{"formula": "orthorhombic PbSc2S4", "sg": "No. 62", "xc": "r2SCAN", "bulk modulus B_0 [GPa]": 74}
{"formula": "GaTiTe", "sg": "P4/nmm", "xc": "r2SCAN", "bulk modulus B_0 [GPa]": 82}
{"formula": "tetragonal CdBe3S4", "sg": "No. 121", "xc": "r2SCAN+rVV10", "bulk modulus B_0 [GPa]": 88}
{"formula": "trigonal V7S8", "sg": "No. 152", "xc": "r2SCAN", "bulk modulus B_0 [GPa]": 92}
{"formula": "SrBe4O5", "sg": "C2", "xc": "r2SCAN", "bulk modulus B_0 [GPa]": 153}
{"formula": "trigonal MgCd3Sb8Si2Br16", "sg": "No. 164", "xc": "r2SCAN+rVV10", "bulk modulus B_0 [GPa]": 15}
{"formula": "tetragonal Na2NbSi4O11", "sg": "No. 87", "xc": "r2SCAN", "bulk modulus B_0 [GPa]": 62}
{"formula": "rhombohedral CaGe3Se6", "sg": "No. 146", "xc": "r2SCAN", "bulk modulus B_0 [GPa]": 24}